Computed values

Q: What does GGA-PBEsol give for wurtzite InN [P63mc]?
A: The density is 6.911 g/cm³, the mean distance to the nearest neighbour is 2.156 Å, the lattice constant a is 3.537 Å, the lattice constant c is 5.714 Å and the mean distance from the In site to its 4 nearest neighbours is 2.158 Å.
In the lab, it shows a density of 6.88 g/cm³ (hexagonal, 298 K) and a = 3.533, c = 5.693 Å (300 K).

Q: What does GGA-PBE give for Li8TiGeO8 [Amm2]?
A: The density is 2.800 g/cm³, the mean distance to the nearest neighbour is 1.877 Å, the lattice constant a is 6.142 Å, the lattice constant b is 7.912 Å, the lattice constant c is 7.422 Å and the mean distance from the Ti site to its 4 nearest neighbours is 1.838 Å.

Q: What does LDA give for LiLaTi2O6 [Pmm2]?
A: The density is 4.929 g/cm³, the mean distance to the nearest neighbour is 1.959 Å, the lattice constant a is 3.838 Å, the lattice constant b is 7.687 Å, the lattice constant c is 3.855 Å and the mean distance from the Li site to its 12 nearest neighbours is 2.654 Å.

Task: estimate the GGA-PBE result for Na2H2SbCl [Pm] (at 3 GPa).
Answer: density 3.027 g/cm³, mean distance to the nearest neighbour 2.128 Å, shortest distance from Na to its first shell of neighbours 2.289 Å, longest distance from Na to its first shell of neighbours 3.182 Å and change in volume -19.55 %

Q: What does GGA-PBEsol give for Lu2O3 [P-3m1]?
A: The density is 10.86 g/cm³, the mean distance to the nearest neighbour is 2.192 Å, the lattice constant a is 3.528 Å, the lattice constant c is 5.645 Å and the mean distance from the Lu site to its 7 nearest neighbours is 2.290 Å.
Measurements on Lu2O3 (Ia-3) find a density of 9.41 g/cm³.

Q: What does GGA-PBEsol give for SrSc2NbO6 [Pmc21]?
A: The density is 5.163 g/cm³, the mean distance to the nearest neighbour is 2.105 Å, the lattice constant a is 7.936 Å, the lattice constant b is 5.282 Å, the lattice constant c is 5.623 Å and the mean distance from the Nb site to its 6 nearest neighbours is 2.149 Å.

Q: What does GGA-PBEsol give for Ag3Cu3SnP [Pmm2]?
A: The density is 9.042 g/cm³, the mean distance to the nearest neighbour is 2.651 Å, the lattice constant a is 4.303 Å, the lattice constant b is 5.851 Å, the lattice constant c is 4.842 Å and the mean distance from the P site to its 12 nearest neighbours is 2.721 Å.

Task: estimate the GGA-PBEsol result for alpha-Fe (-2.4% [001] uniaxial strain).
Answer: density 8.638 g/cm³, mean distance to the nearest neighbour 2.408 Å, shortest distance from Fe to its first shell of neighbours 2.408 Å, longest distance from Fe to its first shell of neighbours 2.408 Å and mean transverse strain 0.815 %
When unstrained Fe (bcc, Im-3m) is measured, the density is 7.9 g/cm³ (298 K).